Computed values

crystal  space group  method  net magnetic moment μ [μB/atom]
cesium nickel arsenide (Cs$_2$NiAs$_2$)  Pmma  DFT (r2SCAN)  0.00